Li₂Sr₂CTe(100) (Pmn2₁, orthorhombic), 4.1 Å thick film by PBEsol → γ_surf 0.45 J/m²